First-principles data

[r²SCAN on HSE06 geometries] monoclinic ZrO2 (P21/c), Ge on Zr's site next to a vacancy of O, charge +1, spin 1/2, on the O site with 3 Zr at a mean 2.09 Å, about C1 symmetry, nucleus: Zr with 7 O at 2.06 to 2.28 Å, 3.72 Å from the atom with the most spin (remark: this charge is never the stable one): quadrupole coupling eQVzz/h of ⁹¹Zr = -20.6 MHz, net spin on the atom (in its Voronoi cell) = 0.005 electrons
[PBEsol on HSE06 geometries] HfZrO4 (Pc), La_Hf–Ti_Hf, polar orthorhombic phase, Hf and Zr in alternate (001) planes, charge 0, spin 1/2, about C1 symmetry, nucleus: Zr with 7 O at 2.03 to 2.24 Å, 3.21 Å from the atom with the most spin (remark: not checked against measurements; a lower, rearranged state exists): quadrupole coupling eQVzz/h of ⁹¹Zr = -30.5 MHz
[r²SCAN on HSE06 geometries] wurtzite AlN (P6_3mc), S_N–Zr_Al, charge 0, spin 1, about C3v symmetry, nucleus: Zr with 4 N at 2.12 to 2.46 Å and 1 S at 2.43 Å, part of the defect and with the most spin (remark: not checked against measurements): quadrupole coupling eQVzz/h of ⁹¹Zr = -6.30 MHz